First-principles data

cubic CSe (#198) by HSE06+D3 (remark: doubtful: two programs disagree under rev-vdW-DF2) -> theoretical energy band gap 4.0 eV
monoclinic Hf$_3$TiS$_6$Se$_2$ (#12) by vdW-DF -> theoretical energy band gap 0.2 eV
Pb2CdSnS4 (R3m) by HSE -> theoretical energy band gap 0.9 eV
hexagonal titanium aluminum carbide Ti$_3$AlC$_2$ (#194), -1% (11$\bar{2}$0) biaxial strain by GGA-PBEsol -> theoretical energy band gap 0.0 eV [measured: unstrained Ti3AlC2 (MAX phase, P63/mmc): band gap 0 eV (a metal, no gap)]